## CuP$_{2}$Si(101) (I$\bar{4}$2d)
r2SCAN results
work function: 5.10 eV

## Ga$_{3}$Ir$_{4}$Ti (Im$\bar{3}$m)
r2SCAN results
density: 15.12 g/cm³
energy above competing phases: 80 meV/atom
cohesive energy: 5.80 eV/atom
states at Fermi level: 0.62 per eV per atom

## Ag$_{2}$HgSe$_{3}$SiTe(221) (Cm)
r2SCAN+rVV10 results
remark: about 0.4 eV more on a face of like energy; a learned potential puts a cut that couldn't be used 0.08 J/m² lower
semilocal electron affinity: 5.11 eV
semilocal ionisation energy: 5.41 eV

## LaMoO$_{28}$Si$_{8}$Y$_{6}$(1$\bar{1}$0) (P1)
r2SCAN results
surface energy: 1.15 J/m²

## ZrIrBe (P-62m)
r2SCAN results
volume: 14.4 Å³ per atom

## copper(III) fluoride (Fd$\bar{3}$m)
r2SCAN results
magnetic moment: 0.00 μB per atom

## C$_{4}$Hg$_{2}$Sc$_{2}$Ta$_{3}$ (R$\bar{3}$m)
r2SCAN results
shear modulus: 61 GPa
Young's modulus: 162 GPa

## Ca7AgW8O32 (P-4), element: O
r2SCAN+U+rVV10 results
energy of a vacancy of O in a face: 2.73 eV

## CaAgTlIn (Pmma)
r2SCAN results
volume: 24.9 Å³ per atom

## BaO$_{4}$Pt$_{2}$ (P$\bar{1}$)
r2SCAN results
calculated band gap: 0.00 eV

## cadmium diarsenide (I4$_{1}$22)
r2SCAN results
electronic permittivity by r2SCAN: 12.44
lab value: electronic permittivity = 10 (high-frequency reflectivity)

## In$_{5}$Te$_{6}$ (C2/m)
r2SCAN+rVV10 results
shear modulus: 23 GPa
Young's modulus: 59 GPa